Within r2SCAN+SOC, Mo substituting for Hf in AlB2-type HfB2 in P6/mmm (1 in 8) is found to have an average DOS within approximately ±0.4 eV of the Fermi level of 0.155 states/eV per atom.